formula  space group  method  reflectance (λ = 450 nm) [%]  reflectance (λ = 550 nm) [%]  reflectance (λ = 633 nm) [%]  reflectance (λ = 650 nm) [%]
Rh2MnSi  P4/mmm  r2SCAN meta-GGA  40  42  45  46
Pd5AuGe  P4/mmm  r2SCAN meta-GGA  51  55  61  62
Ru2GaAs  P4/mmm  r2SCAN meta-GGA  56  52  45  44
Cu2MgGaS4  I-42m  r2SCAN meta-GGA  16  11  11  11
TiNi5Ge  P4/mmm  r2SCAN meta-GGA  63  68  66  66
Ti3FeCo2  P4/mmm  r2SCAN meta-GGA  52  51  52  52
LiMg3Zn  Cmcm  r2SCAN meta-GGA  82  79  77  76
YCoGa3Ge  I4mm  r2SCAN meta-GGA  53  53  55  54
Y3PdPtAgIn3  P-6  r2SCAN meta-GGA  47  53  55  55
La2Pt3Ge  Pmm2  r2SCAN meta-GGA  43  48  52  52
La2YS3  P-3m1  r2SCAN meta-GGA  26  39  67  71
CaAg6Sn2  P4/mmm  r2SCAN meta-GGA  57  63  61  62
Mg2RuGa3  Cmcm  r2SCAN meta-GGA  50  48  49  50
Hf2Pd2Au  Cmcm  r2SCAN meta-GGA  36  39  41  40
ScNi3P2  C2/m  r2SCAN meta-GGA  45  48  49  49
Ba2CaAu4Sn3  P-4m2  r2SCAN meta-GGA  50  55  54  54
Sr3LaAl8  P3m1  r2SCAN meta-GGA  58  58  59  60
Ru2Al9  P21/c  r2SCAN meta-GGA  52  51  50  50
Mg2In5  I4/mmm  r2SCAN meta-GGA  78  75  74  74
Ti3TaRh  C2/m  r2SCAN meta-GGA  52  58  61  61
Rb2Po5  C2/m  r2SCAN+rVV10  46  44  43  44
BaTa4O6  P4/mmm  r2SCAN meta-GGA  38  37  37  38
MgPt7As2  I4/mmm  r2SCAN meta-GGA  59  61  61  61
Ir6Zn5Si  Immm  r2SCAN meta-GGA  46  43  40  40